With HSE06 hybrid DFT, we obtain for Mg substituting for Na in Na2RuF6 [P-31m] (1 in 6) a density of states within about 0.4 eV of the Fermi level of 0.154 states/eV per atom, a spin polarisation near the Fermi level of -100 %, a net spin moment of the cell of 5 μB and a largest spin moment on one atom of 1.154 μB. Calculations on Au substituting for Cu in stannite Cu2CdSnS4 [I-42m] (1 in 8) with r2SCAN meta-GGA yield a lattice constant a of 5.606 Å, a lattice constant c of 10.97 Å, a mean distance from the doped site to its 4 nearest neighbours of 2.632 Å and a change in volume per atom of 1.710 %. With DFT (PBEsol), we obtain for a neutral N-site vacancy (V<sub>N</sub>) (next to 5 Ta) in MoTa<sub>5</sub>N<sub>6</sub> [P31m, trigonal] (supercell size: 36 atoms, reference: pure elements) a formation energy of 3.21 eV. With HSE12, we obtain for Co replacing Al (Co<sub>Al</sub>) in AlY<sub>3</sub>O<sub>6</sub> [Cmc2<sub>1</sub>, orthorhombic] (1 in every 4 substituted) a calculated widest gap near the Fermi level of 4.214 eV, a calculated gap between filled and empty levels of 4.214 eV, a net spin moment of the cell of 4 μB and a largest spin moment on one atom of 3.019 μB. Calculations on Pb replacing Sn (Pb<sub>Sn</sub>) (site 2 of 3) in Sn<sub>3</sub>VS<sub>6</sub>Se<sub>2</sub> [P2/m, monoclinic] (1 in every 6 substituted) with rVV10 yield a substitution energy of 0.79 eV. With vdW-DF3-opt2, we obtain for Mg replacing In (Mg<sub>In</sub>) in Bi<sub>2</sub>InAu<sub>3</sub> [C2/m, monoclinic] (1 in every 6 substituted) (remark: doubtful) a density of states within about 0.4 eV of the Fermi level of 0.338 states/eV per atom. With DFT (PBEsol), we obtain for VCrRbCl<sub>6</sub> [P312, trigonal] a volume of 27.2 Å³/atom. Calculations on Si<sub>2</sub>CGe [C2, monoclinic] with r2SCAN meta-GGA yield a volume of 14.9 Å³/atom.